First-principles data

r²SCAN run on Ti-Ta-Fe-Al compound TiTa2Fe8Al [No. 156] finished: largest atomic moment = 3.00 μB, magnetisation = 1.17 T, size of the spin polarisation at Fermi level = 7 %, lead of parallel spins over the best other order = 35 meV per magnetic atom
r²SCAN run on Nb2Co3Si Laves phase (remark: the magnetic order is undecided) finished: largest atomic moment = 0.59 μB, magnetisation = 0.00 T, size of the spin polarisation at Fermi level = 0.00 %, lead of parallel spins over the best other order = -3 meV per magnetic atom
r²SCAN run on Cr-Rh compound CrRh3 [No. 221] finished: largest atomic moment = 2.85 μB, magnetisation = 0.00 T, size of the spin polarisation at Fermi level = 0.00 %, lead of parallel spins over the best other order = -41 meV per magnetic atom
r²SCAN run on zinc ruthenium oxide (ZnRu2O6) [No. 150] finished: largest atomic moment = 1.15 μB, magnetisation = 0.00 T, size of the spin polarisation at Fermi level = 4 %, lead of parallel spins over the best other order = -165 meV per magnetic atom